First-principles data

MACE-MPA-0 (machine-learned potential) gives AuCoS₂ (P2/c, #13) a frequency of the lowest Γ-point optical mode (negative values denote imaginary frequencies) of 52.04 cm⁻¹. PET-OMat-S (machine-learned potential) gives Ca₂BiSb (R3m, #160) a frequency of the lowest Γ-point optical mode (negative values denote imaginary frequencies) of 68.09 cm⁻¹. SevenNet-l3i5 (machine-learned potential) predicts that Ti₆In₂O (Fm3̄m, #225) has a frequency of the lowest Γ-point optical mode (negative values denote imaginary frequencies) of 104.2 cm⁻¹. PET-OMAD-S (machine-learned potential) gives MgHgTe₂ (I4̄2d, #122) a frequency of the lowest Γ-point optical mode (negative values denote imaginary frequencies) of 12.73 cm⁻¹. DFT (PBEsol) gives Mg₂IrZn₂ (C2/c, #15) a frequency of the lowest Γ-point optical mode (negative values denote imaginary frequencies) of 83.41 cm⁻¹. SevenNet-0 (machine-learned potential) predicts that Ti₅Ni₃ (P4/mmm, #123) has a frequency of the lowest Γ-point optical mode (negative values denote imaginary frequencies) of 62.21 cm⁻¹. rVV10 gives SnAu₂F₈ (P1̄, #2) a frequency of the lowest Γ-point optical mode (negative values denote imaginary frequencies) of 59.73 cm⁻¹. DFT (PBEsol) gives Sc5GeSe5 (C2/m) a frequency of the lowest Γ-point optical mode (negative values denote imaginary frequencies) of 76.21 cm⁻¹. PET-OMAD-S (machine-learned potential) predicts that ZrPt₅Zn₄ (P4/mmm, #123) has a frequency of the lowest Γ-point optical mode (negative values denote imaginary frequencies) of 43.71 cm⁻¹. PET-OMat-S (machine-learned potential) gives Co2PdNi (I-4m2) a frequency of the lowest Γ-point optical mode (negative values denote imaginary frequencies) of 147.0 cm⁻¹. PET-OMAD-S (machine-learned potential) gives ScPd4Au (Cmmm) a frequency of the lowest Γ-point optical mode (negative values denote imaginary frequencies) of 105.9 cm⁻¹. DFT (PBEsol) gives InB₂P₂As (P3m1, #156) a frequency of the lowest Γ-point optical mode (negative values denote imaginary frequencies) of 58.32 cm⁻¹. DFT (r2SCAN) gives CsKO (C2/m) (remark: doubtful: it relaxed to a cell whose proportions differ from the given one's by over 8%) a frequency of the lowest Γ-point optical mode (negative values denote imaginary frequencies) of 51.53 cm⁻¹. DFT (PBEsol) predicts that SrCoSi (P4/nmm) has a frequency of the lowest Γ-point optical mode (negative values denote imaginary frequencies) of 95.35 cm⁻¹. DFT (PBEsol) gives AgHg₂InS₄ (Cm, #8) a frequency of the lowest Γ-point optical mode (negative values denote imaginary frequencies) of 23.54 cm⁻¹. DFT (PBEsol) gives ScNi₈P₂ (C2/m, #12) a frequency of the lowest Γ-point optical mode (negative values denote imaginary frequencies) of 124.1 cm⁻¹.